Calculated properties

Calculations on CaLa3Rh4O12 [Pm, no. 6] with r2SCAN yield an intraband plasma frequency of 1.04 eV, a v_F,rms of 1.19 ×10⁵ m/s, a resistivity–mean free path product (ρλ) of 58.8 ×10⁻¹⁶ Ω m², a minimum plasma frequency of 0.73 eV, a Drude plasma energy (maximum over directions) of 1.36 eV and a resistivity–mean free path product along the best axis of 38.1 ×10⁻¹⁶ Ω m².

With r2SCAN, we obtain for Sr3Pd2O5 [Immm, no. 71] an intraband plasma frequency of 0.36 eV, a v_F,rms of 1.45 ×10⁵ m/s, a resistivity–mean free path product (ρλ) of 669 ×10⁻¹⁶ Ω m², a minimum plasma frequency of 0.14 eV, a Drude plasma energy (maximum over directions) of 0.58 eV and a resistivity–mean free path product along the best axis of 287 ×10⁻¹⁶ Ω m².

With r2SCAN, we obtain for La4RuPt [C2/c, no. 15] an intraband plasma frequency of 2.89 eV, a v_F,rms of 3.30 ×10⁵ m/s, a resistivity–mean free path product (ρλ) of 20.5 ×10⁻¹⁶ Ω m², a minimum plasma frequency of 2.18 eV, a Drude plasma energy (maximum over directions) of 3.26 eV and a resistivity–mean free path product along the best axis of 17.0 ×10⁻¹⁶ Ω m².

Calculations on Sr3Cu4Ga2 [C2/m, no. 12] with r2SCAN yield an intraband plasma frequency of 3.40 eV, a v_F,rms of 4.71 ×10⁵ m/s, a resistivity–mean free path product (ρλ) of 22.7 ×10⁻¹⁶ Ω m², a minimum plasma frequency of 1.80 eV, a Drude plasma energy (maximum over directions) of 4.61 eV and a resistivity–mean free path product along the best axis of 14.6 ×10⁻¹⁶ Ω m².

Calculations on Mo5CrSi2 [P-4m2, no. 115] with r2SCAN yield an intraband plasma frequency of 5.19 eV, a v_F,rms of 5.55 ×10⁵ m/s, a resistivity–mean free path product (ρλ) of 10.3 ×10⁻¹⁶ Ω m², a minimum plasma frequency of 5.12 eV, a Drude plasma energy (maximum over directions) of 5.33 eV and a resistivity–mean free path product along the best axis of 9.86 ×10⁻¹⁶ Ω m².

Calculations on Sr2Pt4In3Sb [P-4m2, no. 115] with r2SCAN yield an intraband plasma frequency of 4.09 eV, a v_F,rms of 6.66 ×10⁵ m/s, a resistivity–mean free path product (ρλ) of 20.5 ×10⁻¹⁶ Ω m², a minimum plasma frequency of 2.17 eV, a Drude plasma energy (maximum over directions) of 4.76 eV and a resistivity–mean free path product along the best axis of 15.2 ×10⁻¹⁶ Ω m².

Calculations on ScAu4Zn3 [P4/mmm, no. 123] with r2SCAN yield an intraband plasma frequency of 6.72 eV, a v_F,rms of 9.33 ×10⁵ m/s, a resistivity–mean free path product (ρλ) of 10.4 ×10⁻¹⁶ Ω m², a minimum plasma frequency of 6.58 eV, a Drude plasma energy (maximum over directions) of 7.00 eV and a resistivity–mean free path product along the best axis of 9.44 ×10⁻¹⁶ Ω m².

Calculations on S-phase MgCuAl2 with r2SCAN yield an intraband plasma frequency of 6.49 eV, a v_F,rms of 9.92 ×10⁵ m/s, a resistivity–mean free path product (ρλ) of 12.3 ×10⁻¹⁶ Ω m², a minimum plasma frequency of 5.50 eV, a Drude plasma energy (maximum over directions) of 7.03 eV and a resistivity–mean free path product along the best axis of 10.7 ×10⁻¹⁶ Ω m².

Calculations on Hf4FeRh3 [P4/mmm, no. 123] with r2SCAN yield an intraband plasma frequency of 4.55 eV, a v_F,rms of 4.69 ×10⁵ m/s, a resistivity–mean free path product (ρλ) of 11.8 ×10⁻¹⁶ Ω m², a minimum plasma frequency of 1.81 eV, a Drude plasma energy (maximum over directions) of 5.43 eV and a resistivity–mean free path product along the best axis of 8.47 ×10⁻¹⁶ Ω m².

With r2SCAN, we obtain for Y2Ni2Al3 [C2/m, no. 12] an intraband plasma frequency of 3.77 eV, a v_F,rms of 4.00 ×10⁵ m/s, a resistivity–mean free path product (ρλ) of 15.8 ×10⁻¹⁶ Ω m², a minimum plasma frequency of 2.94 eV, a Drude plasma energy (maximum over directions) of 4.51 eV and a resistivity–mean free path product along the best axis of 12.1 ×10⁻¹⁶ Ω m².

With r2SCAN, we obtain for LaGa2Ge2 [I4/mmm, no. 139] an intraband plasma frequency of 6.32 eV, a v_F,rms of 9.29 ×10⁵ m/s, a resistivity–mean free path product (ρλ) of 12.6 ×10⁻¹⁶ Ω m², a minimum plasma frequency of 2.68 eV, a Drude plasma energy (maximum over directions) of 7.50 eV and a resistivity–mean free path product along the best axis of 9.37 ×10⁻¹⁶ Ω m².

With r2SCAN, we obtain for SrIr3Si2 [P6/mmm, no. 191] an intraband plasma frequency of 6.01 eV, a v_F,rms of 8.14 ×10⁵ m/s, a resistivity–mean free path product (ρλ) of 12.0 ×10⁻¹⁶ Ω m², a minimum plasma frequency of 3.47 eV, a Drude plasma energy (maximum over directions) of 9.18 eV and a resistivity–mean free path product along the best axis of 5.60 ×10⁻¹⁶ Ω m².